Simulation summary

Q: What does DFT-r2SCAN give for Sc₃GaAlN₅ in R3m (uniaxial strain ∥ [0001]: -1.5%)?
A: The lattice parameter a is 3.324 Å, the unit cell dimension c is 40.48 Å, the crystal density is 3.880 g/cm3, the mean nearest-neighbour distance is 1.994 Å, the d_min(N–first shell) is 1.872 Å and the longest N bond length in the first coordination shell is 2.101 Å.

Task: estimate the DFT-HSE06 result for Pd₂AgS₃ in P3̄m1.
Answer: lattice parameter a 6.985 Å, unit cell dimension c 5.309 Å, crystal density 6.173 g/cm3, mean nearest-neighbour distance 2.409 Å and mean nearest-neighbour (NN) distance of palladium for a coordination number of 4 2.340 Å

Task: estimate the DFT-r2SCAN result for Ag in Fm-3m (+0.8% uniaxial strain along [111]).
Answer: lattice parameter a 4.109 Å, crystal density 10.33 g/cm3, mean nearest-neighbour distance 2.896 Å, d_min(Ag–first shell) 2.896 Å, longest Ag bond length in the first coordination shell 2.916 Å and average lateral strain -0.238 %
In the lab, unstrained Ag (cubic close-packed, Fm-3m) shows a density of 10.5 g/cm³. In the lab, unstrained Ag (fcc, Fm-3m) shows a = 4.09 Å.

Task: estimate the DFT-HSE06 result for Al3NP2 in Imm2 (at 20 GPa).
Answer: lattice parameter a 3.433 Å, cell parameter along the b axis 10.54 Å, unit cell dimension c 4.764 Å, crystal density 3.024 g/cm3, mean nearest-neighbour distance 1.980 Å and d_min(N–first shell) 1.835 Å

Task: estimate the DFT-HSE06 result for CdHgZn2S4 in Cm (at 2 GPa).
Answer: lattice parameter a 14.61 Å, cell parameter along the b axis 3.946 Å, unit cell dimension c 6.897 Å, crystal density 5.380 g/cm3, mean nearest-neighbour distance 2.381 Å and d_min(Hg–first shell) 2.513 Å

Task: estimate the DFT-r2SCAN result for Zr₃AgZn₂ in P4/mmm (-0.8% isotropic strain within the (001) plane).
Answer: lattice parameter a 3.258 Å, unit cell dimension c 10.66 Å, crystal density 7.519 g/cm3, mean nearest-neighbour distance 2.884 Å, d_min(Ag–first shell) 2.992 Å and longest Ag bond length in the first coordination shell 3.599 Å

Task: estimate the DFT-HSE06 result for rock-salt yttrium nitride in Fm3̄m.
Answer: lattice parameter a 4.882 Å, crystal density 5.876 g/cm3, mean nearest-neighbour distance 2.441 Å, d_min(N–first shell) 2.441 Å and longest N bond length in the first coordination shell 2.441 Å
When YN (Fm-3m) is measured, a = 4.877 Å (NaCl type, 296 K) and the density is 5.9 g/cm³ (cubic, theoretical (fully dense) density).

Task: estimate the DFT-r2SCAN result for Mg₃Ga₂O₆ in R3m (-1.6% isotropic strain within the (0001) plane).
Answer: lattice parameter a 3.164 Å, unit cell dimension c 41.16 Å, crystal density 4.304 g/cm3, mean nearest-neighbour distance 1.933 Å, d_min(Mg–first shell) 1.929 Å and longest Mg bond length in the first coordination shell 1.971 Å

Task: estimate the DFT-r2SCAN result for Zr2Sb in P4/nmm.
Answer: lattice parameter a 4.092 Å, unit cell dimension c 8.115 Å, crystal density 7.436 g/cm3, mean nearest-neighbour distance 2.926 Å and mean nearest-neighbour (NN) distance of zirconium for a coordination number of 5 2.949 Å

Task: estimate the DFT-r2SCAN result for chalcopyrite magnesium silicon phosphide.
Answer: lattice parameter a 5.713 Å, unit cell dimension c 10.18 Å, crystal density 2.284 g/cm3, mean nearest-neighbour distance 2.323 Å, d_min(Si–first shell) 2.250 Å and longest Si bond length in the first coordination shell 2.250 Å
When it is measured, a = 5.721 Å (chalcopyrite, 298 K) and the density is 2.29 g/cm³ (chalcopyrite, from lattice constants).

Q: What does DFT-HSE06 give for aluminum niobate in Cmmm (uniaxial strain ∥ [100]: -3%)?
A: The lattice parameter a is 6.166 Å, the cell parameter along the b axis is 6.485 Å, the unit cell dimension c is 2.996 Å, the crystal density is 5.099 g/cm3, the mean nearest-neighbour distance is 1.917 Å and the d_min(Nb–first shell) is 1.913 Å.

Task: estimate the DFT-r2SCAN result for Ba₂Ga₂TaNbO₁₀ in P1̄ (+2.4% isotropic strain within the (001) plane).
Answer: lattice parameter a 5.967 Å, cell parameter along the b axis 6.076 Å, unit cell dimension c 7.529 Å, crystal density 5.967 g/cm3, mean nearest-neighbour distance 1.988 Å and d_min(Nb–first shell) 1.957 Å